| compound | theory | remark | distance to the nearest Ti atom (at the easiest hop's saddle) [Å] | height above the clean surface's outermost atom (at the easiest hop's saddle) [Å] | magnitude of its Hirshfeld spin moment (at the easiest hop's saddle) [μB] |
|---|---|---|---|---|---|
| one adsorbed Ir atom on a (0001)-oriented Ti substrate compressed by 3% along both in-plane directions | GGA-PBEsol | a lower site may have been missed; probably depends on the cell's size; the program warned about an electronic state; the clean slab's structure differs between functionals | 2.29 | 1.31 | 0.00 |